Task: estimate the GGA-PBEsol result for rock-salt BrLi(001) (16.5 Å thick layer).
Answer: surface formation energy 0.15 J/m2

Q: What does MACE-MPA-0 (machine-learned potential) give for the (100) surface of PtNiGe in Pmmn (5.6 Å film)?
A: The surface formation energy is 1.11 J/m2.

Q: What does SevenNet-0 (machine-learned potential) give for rhombohedral ordered In<sub>0.5</sub>Al<sub>0.5</sub>Sb(11-20) in R3m, rhombohedral (6.7 Å thick layer)?
A: The surface formation energy is 0.36 J/m2.

Q: What does rigid-ion Morse (force field) give for monoclinic Mg<sub>4</sub>O<sub>7</sub>Zn<sub>3</sub>(100) in C2/m, monoclinic (9.5 Å thick layer)?
A: The surface formation energy is 1.44 J/m2.

Task: estimate the GGA-PBE result for orthorhombic CdHgTe<sub>3</sub>Zn(010) in Imm2, orthorhombic (4.5 Å thick layer) (remark: doubtful: it includes the strain energy of another functional's geometry).
Answer: surface formation energy 0.12 J/m2

Q: What does MACE-MPA-0 (machine-learned potential) give for cubic H<sub>6</sub>LiNaSi(110) in F-43m, cubic (10.0 Å thick layer)?
A: The surface formation energy is 0.37 J/m2.

Q: What does r2SCAN meta-GGA give for trigonal C<sub>2</sub>Na<sub>2</sub>Pd(11-20) in P-3m1, trigonal (6.7 Å thick layer)?
A: The surface formation energy is 0.51 J/m2.

Q: What does GGA-PBEsol give for orthorhombic Ag<sub>3</sub>CuSn<sub>2</sub>(010) in Immm, orthorhombic (4.2 Å thick layer)?
A: The surface formation energy is 0.84 J/m2.

Q: What does GGA-PBE give for rhombohedral CdN<sub>2</sub>Zr(10-10) in R-3m, rhombohedral (3.8 Å thick layer) (remark: doubtful: it includes the strain energy of another functional's geometry)?
A: The surface formation energy is 1.24 J/m2.

Q: What does PET-OMat-S (machine-learned potential) give for orthorhombic Mn<sub>2</sub>P<sub>2</sub>PtRu(100) in Pmn2<sub>1</sub>, orthorhombic (3.6 Å thick layer)?
A: The surface formation energy is 1.51 J/m2.

Task: estimate the GGA-PBE result for rhombohedral FPPb<sub>2</sub>(11-20) in R-3m, rhombohedral (8.3 Å thick layer).
Answer: surface formation energy 0.31 J/m2

Q: What does DFT-LDA give for the (101) surface of beta-Cu2HgI4 in I-42m (11.1 Å film) (remark: doubtful: it includes the strain energy of another functional's geometry)?
A: The surface formation energy is 0.18 J/m2.

Task: estimate the GGA-PBE result for rock-salt HfN(110) (7.9 Å thick layer) (remark: doubtful: it includes the strain energy of another functional's geometry).
Answer: surface formation energy 2.82 J/m2

Q: What does GGA-PBEsol give for the (100) surface of Sc4AlN5 in C2/m (9.0 Å film)?
A: The surface formation energy is 3.61 J/m2.

Q: What does DFT-LDA give for rhombohedral BeS<sub>3</sub>SeZn<sub>3</sub>(11-20) in R3m, rhombohedral (7.5 Å thick layer) (remark: doubtful: it includes the strain energy of another functional's geometry)?
A: The surface formation energy is 0.63 J/m2.

Task: estimate the GGA-PBE result for α-PbO2-type GeO<sub>2</sub>(010) in Pbcn, orthorhombic (5.4 Å thick layer).
Answer: surface formation energy 0.99 J/m2